Neutral V_Se (next to 3 Hg and 1 Zn) in Hg2ZnSe3 (P3m1) (24-atom simulation cell, with respect to the elemental phases) was studied in SCAN (remark: doubtful: it includes the strain energy of another functional's geometry), where its formation enthalpy equals 1.91 eV.
Ta_Pd in pyrite-type palladium pernitride (1/16 substitution) was studied in HSE06 hybrid DFT (remark: doubtful: it includes the strain energy of another functional's geometry), where its substitution energy E_sub equals -0.21 eV.
the IrAg2CuAl4 (11-20) surface (P3m1) (slab thickness = 10.5 Å) was studied in r2SCAN meta-GGA (remark: doubtful: the cells may differ in a second way, such as a distortion that only some of them made, so their differences needn't come from the stated change), where its vacuum work function equals 4.59 eV.
Within MACE-MPA-0 (machine-learned potential), Mn_Ru in MgRu2Ge2 (I4/mmm) (1/10 substitution) is found to have a substitution energy E_sub of 0.35 eV.
Within DFT (PBEsol), the (10-10) face of TlNO2 (thallium nitrite) (P3121) (slab thickness = 15.9 Å) is found to have a CBM depth below vacuum of 3.88 eV.
Within DFT (PBEsol), Y4Ga2SnGe3 (Cm) is found to have a bulk elastic modulus of 79 GPa.
Within HSE06 hybrid DFT, a neutral O interstitial in CdGa4O7 (C2/c) (24-atom cell, from the pure elements) is found to have a formation enthalpy of 1.94 eV.
Within optPBE-vdW, Ta2NbMo9 (Immm) is found to have an atomic volume of 16.4 Å^3/atom.
Within DFT (PBEsol), the YO2 (010) surface (C2/m) (slab thickness = 9.3 Å) is found to have an ionization potential (IP) of 3.99 eV.
Within r2SCAN meta-GGA, Au substituting for Pt in Nb2Mn3Pt (R-3m) (1 in 4) is found to have a density of states N(E) averaged over approximately EF ± 0.4 eV of 0.967 states/eV per atom.
Ag5Cu3 (C2/m) was studied in BEEF-vdW (remark: doubtful), where its density of states N(E) averaged over approximately EF ± 0.4 eV equals 0.260 states/eV per atom.
the Fe4Co (0001) surface (P-3m1) (slab thickness = 19.2 Å) was studied in MEAM (force field), where its γ_surf equals 2.14 J/m^2.
Within vdW-DF-cx, the (010) surface of Ti3InN (C2/m) (8.3 Å film) (remark: doubtful: it includes the strain energy of another functional's geometry) is found to have a γ_surf of 2.02 J/m^2.
Within DFT (PBEsol), a slab model of the (100) surface of ScGeO (thickness t ≈ 7 Å (ordered-cell indices), Lu substitution at the outermost Sc sites) is found to have a density of states N(E) averaged over approximately EF ± 0.2 eV of 0.376 states/eV per atom.
The (110) surface of TaRh2Al (P4/mmm) (4.1 Å film) was studied in r²SCAN+SOC, where its density of states N(E) averaged over approximately EF ± 0.2 eV equals 0.693 states/eV per atom.
Within rev-vdW-DF2, Fe_Si in Heusler-type trimanganese silicide (1/8 substitution) (remark: doubtful) is found to have a density of states N(E) averaged over approximately EF ± 0.4 eV of 1.032 states/eV per atom, a spin polarization around the Fermi energy of 67.56 %, a total spin magnetic moment of the cell of 11.95 μB and a maximum spin magnetic moment on a single atom of 2.486 μB.